(211) Nb4CoSi surface (space group P4/mcc, #124), nonmagnetic calculation
functional: PBEsol
work function: 4.36 eV